Simulation summary

inverse spinel Fe2NiO4 (space group Imma, orthorhombic), Cu-for-Ni substitution (Cu(Ni)), 1 in 4 / r2SCAN (remark: doubtful) / length of lattice vector a: 5.898 angstrom / lattice constant b: 5.927 angstrom / c: 8.446 angstrom / average nearest-neighbor distance at the 6-coordinate dopant site: 2.068 angstrom / relative variation of the volume per atom: 0.080 %
TlHgInBrCl5 (space group P1) / LDA (remark: doubtful: it relaxed to a cell whose proportions differ from the given one's by over 8%) / electron effective mass m*: 1.10 mₑ
monoclinic As5BiSb2Se4Te8 (space group Pm, monoclinic) / MACE-MPA-0 (machine-learned potential) (remark: doubtful: it includes the strain energy of another functional's geometry) / ΔHf: -0.1 eV/atom
monoclinic GeSi5 (space group P2_1/m, monoclinic), (010) slab, 7.7 Å film, hydrogen-capped / mBEEF / valence band maximum below the vacuum level: 5.2 eV
rhombohedral GaRhSr2 (space group R3m, rhombohedral) / MACE-MPA-0 (machine-learned potential) / mean atomic volume: 33 Å^3/atom
monoclinic Cd2Mg2S3Se (space group Cm, monoclinic) / PET-OMat-S (machine-learned potential) (remark: without LO-TO splitting) / ω_max(Γ): 319 1/cm
La2PdRh2, (100) film, about 9 Å thick (on the ordered crystal's own axes), with Lu for the outermost La / vdW-DF-cx / workfunction: 3.5 eV
tetragonal B2CS (space group I-42d, tetragonal) / r2SCAN / calculated Eg^dir: 1.634 eV